* FeNi2O4 in Fd-3m, -0.8% biaxial strain in the (001) plane: DFT (PBE) (remark: doubtful) mean density of states in a window of roughly ±0.4 eV centred on EF 0.810 states/eV per atom, E(ε) − E(0) 0.460 meV per atom, mean biaxial stress (tension positive) -1.060 GPa
* ZrTi6N7 in C2/m, +1.6% biaxial strain in the (001) plane, other dimensions held: r2SCAN meta-GGA mean density of states in a window of roughly ±0.4 eV centred on EF 0.424 states/eV per atom, E(ε) − E(0) 9.878 meV per atom, mean biaxial stress (tension positive) 10.02 GPa
* Zr3Mo3C4Si2 in P-3m1: r2SCAN+rVV10 mean density of states in a window of roughly ±0.4 eV centred on EF 0.460 states/eV per atom
* Cu2CoSnSe4 in Fmm2: DFT-LDA mean density of states in a window of roughly ±0.4 eV centred on EF 0.568 states/eV per atom, largest local magnetic moment (spin contribution) 1.608 μ_B
* Hf3NbFe8 in P3m1, -1.6% uniaxial strain along [0001]: LAK mean density of states in a window of roughly ±0.4 eV centred on EF 0.523 states/eV per atom, spin polarisation of the electronic states near the Fermi level 16.86 %, largest local magnetic moment (spin contribution) 2.589 μ_B
* NbTa3Co8 in P3m1: DFT (PBE) mean density of states in a window of roughly ±0.4 eV centred on EF 1.368 states/eV per atom
* Ta5NbC6 in P-6, at 1.5 GPa: DFT (PBE) mean density of states in a window of roughly ±0.4 eV centred on EF 0.507 states/eV per atom
* Pd3Cd7 in Im-3m: r2SCAN meta-GGA mean density of states in a window of roughly ±0.4 eV centred on EF 0.370 states/eV per atom
* TaWMoP3 in P3m1: DFT (PBE) mean density of states in a window of roughly ±0.4 eV centred on EF 0.415 states/eV per atom
* W2V2S3Se5 in P3m1: PBE+D3(BJ) mean density of states in a window of roughly ±0.4 eV centred on EF 0.290 states/eV per atom, spin polarisation of the electronic states near the Fermi level -20.88 %, largest local magnetic moment (spin contribution) 0.770 μ_B
* Sn2Si4C5Ge in Pm, +1% uniaxial strain along [100]: DFT (PBEsol) mean density of states in a window of roughly ±0.4 eV centred on EF 0.091 states/eV per atom
* NbCr3C4 in C2/m, spins ferromagnetic: r2SCAN meta-GGA mean density of states in a window of roughly ±0.4 eV centred on EF 0.434 states/eV per atom, spin polarisation of the electronic states near the Fermi level 51.43 %, largest local magnetic moment (spin contribution) 2.291 μ_B
* TiMn2 in P63/mmc, -0.75% biaxial strain in the (0001) plane: DFT-LDA mean density of states in a window of roughly ±0.4 eV centred on EF 1.319 states/eV per atom, E(ε) − E(0) 1.234 meV per atom, mean biaxial stress (tension positive) -2.879 GPa
* Co3NiSi8 in Pm-3m, +2% uniaxial strain along [110]: DFT-LDA mean density of states in a window of roughly ±0.4 eV centred on EF 0.296 states/eV per atom
* Sn2Ti2S7Se in P3m1: PBE+D3(BJ) mean density of states in a window of roughly ±0.4 eV centred on EF 0.400 states/eV per atom
* Ni5AuZn6 in Pmmm, +1% uniaxial strain along [100], other dimensions held: PW91 mean density of states in a window of roughly ±0.4 eV centred on EF 0.348 states/eV per atom